Simulation summary

## Cu₂PbSnTe₄ in I4̄
HSEsol results
calculated band gap: 0.00 eV

## ordered In₀.₅Ga₀.₅Se, two-dimensional (2D) nanosheet, under an in-plane biaxial strain of +1.5%
DFT-PBEsol results
calculated E_g (direct): 1.487 eV

## beta-AlGaO₃ in C2/m
DFT-PBE results
average distance from the Al site to its 6 nearest neighbors: 1.947 Å

## β-InSe in P6₃/mmc, external pressure of 0.5 GPa
PBE+D4 results
lowest zone-centre optic mode frequency (negative when imaginary): 15.32 cm⁻¹

## LaYO₃ in P3m1, (101̄0) biaxial strain, ε = +2.25%
WC results
energy relative to the unstrained structure: 4.970 meV atom⁻¹
avg. in-plane stress (+ = tension): 2.313 GPa

## L10 FeNi in P4/mmm, +2% biaxial strain in the (001) plane, other dimensions held
EAM (force field) results
remark: without LO-TO splitting
highest phonon wavenumber at q = 0 (without LO–TO splitting): 430 cm⁻¹

## hcp Hf in P6₃/mmc, (101̄0) biaxial strain, ε = -1.5%
DFT-r2SCAN results
remark: without LO-TO splitting
highest phonon wavenumber at q = 0 (without LO–TO splitting): 110 cm⁻¹

## beta-tin Si in I41/amd
DFT (LDA) results
density of states within about 0.2 eV of the Fermi energy: 0.355 states/eV per atom
mean Fermi velocity ⟨v_F⟩: 12.50 10⁵ m/s
total energy with respect to the diamond structure: 208.3 meV atom⁻¹

## LiAgTa₂O₆ in R3
MACE-MPA-0 (machine-learned potential) results
elastic stiffness c44: 57.70 GPa
isotropic Poisson ratio (VRH): 0.258
longitudinal acoustic velocity (polycrystalline average): 4.990 km/s
v_t (polycrystal): 2.848 km/s
elastic-constant Debye temperature T_D: 412.6 K

## Li₂Ca₂SbAs in Pmm2, uniaxial [100] strain of -1.2%
DFT-PBE results
calculated band gap: 0.00 eV

## ZrTiSe₂Te₂, two-dimensional (2D) nanosheet, under an in-plane biaxial strain of +3%
DFT-r2SCAN results
calculated band gap: 0.00 eV

## Zr₂MoN₃ in P3̄m1, (0001) biaxial strain, ε = +2%
DFT (LDA) results
density of states within about 0.2 eV of the Fermi energy: 0.567 states/eV per atom